DFT results

1. Mo1 N1 V1 [Imma, orthorhombic]: r2SCAN theoretical band-gap energy 0.0 eV
2. C1 Mo1 N1 Ti1 [P31m, trigonal]: PET-OMAD-S (machine-learned potential) average volume per atom 11 A^3/atom